Computed values

| formula | symmetry | case | method | remark | ΔEB(Ca 2p) relative to Ca_Hf (q = -2) [eV] | initial-state contribution to the Ca 2p core-level shift relative to substitutional Ca on the Hf site in charge state -2 [eV] | final-state contribution to the Ca 2p core-level shift relative to Ca on the Hf site in charge state -2 [eV] |
|---|---|---|---|---|---|---|---|
| monoclinic HfO2 | P21/c | Ca on Hf's site next to N on O's site, charge +3, on the O site with 3 Hf at 2.04 to 2.14 Å, atom: Ca with 6 O at 2.17 to 2.43 Å, part of the defect | r2SCAN ΔSCF | such values missed their lab check, which had only other elements | 1.83 | 1.81 | 0.02 |